Simulation summary

* bismuth iron garnet (#161): r2SCAN+U net spin moment 0.00 μB/atom
* GaAl$_{2}$N$_{3}$ (#36): r²SCAN net spin moment 0.00 μB/atom
* V4CN3 (P-6m2): r²SCAN (remark: the magnetic order is undecided) net spin moment 0.08 μB/atom
* zinc blende lanthanum nitride: HSE net spin moment 0.00 μB/atom
* MgZnAsI (#156): r²SCAN net spin moment 0.00 μB/atom
* ordered In$_{0.5}$Ga$_{0.5}$F$_{3}$ (#225): HSEsol net spin moment 0.00 μB/atom
* orthorhombic lithium titanyl phosphate: r²SCAN net spin moment 0.00 μB/atom
* protactinium pentoxide (#166): HSE net spin moment 0.00 μB/atom